Computed values

Formula & Symmetry & Functional & Theoretical smallest direct gap [eV] & measured \\
\hline
cubic Y2O3 & Ia-3 & DFT (PBEsol) & 4.135 & band gap 5.6 eV (approximate value) \\